DFT results

| Crystal | System | Theory | Remark | ΔE_el for the reaction [eV] | Gibbs free energy change at 200 °C for gaseous reactants and products each at 1 bar [eV] | Gibbs free energy change at 300 °C for gaseous reactants and products each at 1 bar [eV] | Gibbs free energy change at 400 °C for gaseous reactants and products each at 1 bar [eV] |
|---|---|---|---|---|---|---|---|
| reaction MoCp(CO)2(NO)(g) + 1/6 (CH3)3CNH2(g) → Mo(s) + 1/6 CH3C(CH2)CH3(g) + 11/8 CH2CHCCH(g) + 3/2 CO2(g) + 7/12 N2(g) | - | rev-vdW-DF2 | this method missed its lab check, putting depositions too far uphill | 1.79 | -0.23 | -0.62 | -1.00 |
| reaction 3/2 Mo(s) + MoCl5(g) → 5/2 MoCl2(s) | - | optB88-vdW//rev-vdW-DF2 | this method missed its lab check, putting depositions too far uphill | -3.35 | -2.12 | -1.88 | -1.64 |
| the reaction RuH2(PF3)4(g) + 18 Al(CH3CH(CH2)CH3)3(g) → RuAl6(s) + 12 Al(CH3CH(CH2)CH3)2F(g) + 8 CH3CH(CH3)CH3(g) + 22 CH3C(CH2)CH3(g) + 2 H2(g) + 4 PH3(g) | - | r²SCAN+rVV10//rev-vdW-DF2 | this method missed its lab check, putting depositions too far uphill | 0.30 | -24.53 | -29.21 | -33.83 |
| reaction 9/2 [Cu(Me-amd)]2(g) + 13 Al(CH3)3(g) → Cu9Al4(s) + 9 Al(Me-amd)(CH3)2(g) + 21 CH3(g) | Me-amd: N,N'-dimethylacetamidinate | rev-vdW-DF2 | this method missed its lab check, putting depositions too far uphill | 16.92 | 6.78 | 5.00 | 3.23 |
| reaction Ni(iPr-amd)2(g) + SiH2Cl2(g) → NiSi(s) + 2 CH3CH(CH3)NCCH2(g) + 2 CH3CN(g) + C2H2(g) + 4 H2(g) + 2 HCl(g) | iPr-amd: N,N'-diisopropylacetamidinate | rev-vdW-DF2 | this method missed its lab check, putting depositions too far uphill | 9.02 | 1.19 | -0.16 | -1.52 |
| the reaction TiBr4(g) + 4/3 Si3H8(g) → TiSi2(s) + 2 SiBr2(g) + 16/3 H2(g) | - | optB88-vdW//rev-vdW-DF2 | this method missed its lab check, putting depositions too far uphill | 2.67 | -0.28 | -0.83 | -1.38 |
| reaction 3 Mo(PF3)6(g) + 2 Si2Cl6(g) → Mo3Si(s) + 3 SiCl4(g) + 18 PF3(g) | - | rev-vdW-DF2 | this method missed its lab check, putting depositions too far uphill | 7.75 | -5.96 | -8.53 | -11.04 |
| the reaction TiCpCl3(g) + 5 AlH3(N(CH3)3)(g) → Al3Ti(s) + AlCp(g) + AlCl3(g) + 5 N(CH3)3(g) + 15/2 H2(g) | - | optB88-vdW//rev-vdW-DF2 | this method missed its lab check, putting depositions too far uphill | 1.92 | -3.34 | -4.35 | -5.36 |
| overall reaction Rh(CH2CHCH2)3 (g) + Al(CH3)3 (g) → RhAl (s) + 2CH3CHCH2 (g) + 3C2H4 (g) | - | RPBE//rev-vdW-DF2 | this method missed its lab check, putting depositions too far uphill | -2.38 | -4.52 | -4.95 | -5.36 |
| reaction Pt(MeCp)(CH3)3(g) + SiH3CH3(g) → PtSi(s) + cyclo[C(CH2)CHCHCHCH](g) + 2 C2H4(g) + 4 H2(g) | - | r²SCAN+rVV10//rev-vdW-DF2 | this method missed its lab check, putting depositions too far uphill | 1.47 | -2.06 | -2.66 | -3.27 |
| reaction NiCp2(g) + 2/3 Si3H8(g) → NiSi2(s) + 2 CpH(g) + 5/3 H2(g) | - | optB88-vdW//rev-vdW-DF2 | this method missed its lab check, putting depositions too far uphill | -2.17 | -3.12 | -3.32 | -3.52 |
| reaction 2 PtCl2(CO)2(g) + 4 Si2Cl6(g) → Pt2Si(s) + 7 SiCl4(g) + 4 CO(g) | - | rev-vdW-DF2 | this method missed its lab check, putting depositions too far uphill | -3.08 | -6.22 | -6.80 | -7.36 |
| the reaction Rh(acac)(cod)(g) + 63/4 O2(g) → Rh(s) + 11 CO2(g) + 2 CO(g) + 19/2 H2O(g) | acac: acetylacetonate, cod: 1,5-cyclooctadiene | rev-vdW-DF2 | this method missed its lab check, putting depositions too far uphill | -62.62 | -66.48 | -67.31 | -68.15 |
| reaction Ir(MeCp)(cod)(g) → Ir(s) + 37/4 C(s) + 19/4 CH4(g) | cod: 1,5-cyclooctadiene | RPBE//rev-vdW-DF2 | this method missed its lab check, putting depositions too far uphill | -5.00 | -7.67 | -8.16 | -8.64 |
| the reaction Ru(cymene)(tmm)(g) + 7/2 chd(g) → Ru(s) + 35/6 C6H6(g) + 13/2 H2(g) | chd: 1,3-cyclohexadiene, cymene: p-cymene, tmm: trimethylenemethane | RPBE//rev-vdW-DF2 | this method missed its lab check, putting depositions too far uphill | -0.98 | -6.82 | -7.75 | -8.70 |
| reaction IrCp(CO)2(g) + 25/4 O2(g) → Ir(s) + 5 CO2(g) + 2 CO(g) + 5/2 H2O(g) | - | optB88-vdW//rev-vdW-DF2 | this method missed its lab check, putting depositions too far uphill | -25.31 | -26.57 | -26.85 | -27.14 |